Computed values

formula; case; method; remark; O 1s binding energy shift in the initial-state approximation, relative to the O mean in the pristine film [eV]; defect-induced initial-state shift in the O 1s binding energy of the same atom [eV]
InGaZnO4 quenched into the amorphous state at 270 K ps⁻¹; "O atom (bonded to 1 Ga and 2 Zn; 2.73 Å from the defect) at interstitial H (charge +1; as a hydroxyl; nearest metals Ga at 2.5 Å, Zn at 2.5 Å, Ga at 2.7 Å, Ga at 3.4 Å and In at 3.4 Å)"; r²SCAN; "not checked against measurements; a learned potential made the glass; without the cell's charged background, about 0.2 eV higher per unit of positive charge; with the core hole its sign may differ"; 0.11; 0.24
a-InGaZnO (In:Ga:Zn = 2:1:1); "O atom (bonded to 2 In and 1 Ga; 3.51 Å from the defect) at an O vacancy (charge +2; the missing O was bonded to 4 In; nearest metals In at 2.1 Å, In at 2.5 Å, In at 2.6 Å, In at 2.7 Å and Zn at 3.6 Å)"; r²SCAN; "not checked against measurements; a learned potential made the glass; without the cell's charged background, about 0.2 eV higher per unit of positive charge; with the core hole its sign may differ"; -0.07; 0.23
a-InGaZnO (In:Ga:Zn = 4:2:3); "O atom (of a hydroxyl; neighbours Zn at 2.01 Å (which has 4 O), Zn at 2.26 Å (5 O), In at 2.32 Å (6 O); H at 0.970 Å; 0.97 Å from the defect) at interstitial H (charge -1; as a hydroxyl; nearest metals Zn at 2.3 Å, Zn at 2.5 Å, Zn at 2.7 Å, In at 2.7 Å and In at 2.8 Å)"; r²SCAN; "not checked against measurements; a learned potential made the glass; it may ionize in a larger cell; metals trap two of the electrons, and in HSE06 such forms are almost never as stable as charge +1; without the cell's charged background, about 0.2 eV higher per unit of positive charge; with the core hole its sign may differ"; 1.10; 1.68